Calculated properties

| formula | symmetry | system | method | remark | density of states within about 0.4 eV of the Fermi level [states/eV per atom] |
|---|---|---|---|---|---|
| TiPt2S2Se4 | P-3m1, No. 164 | - | v2-sregTM | - | 0.320 |
| Hf4SnAsN2 | P-6m2 | neutral N vacancy, 32-atom cell | HLE17 | doubtful | 0.454 |